First-principles data

Task: estimate the r2SCAN+rVV10 result for AlIn₂NiIr₂Ti₃(010) in Amm2 (6.3-Å-thick slab).
Answer: surface energy 2.20 J/m2

Q: What does PET-OMAD-S (machine-learned potential) give for AlInPSb(11-20) in P3m1 (4.2-Å-thick slab)?
A: The surface energy is 0.47 J/m2.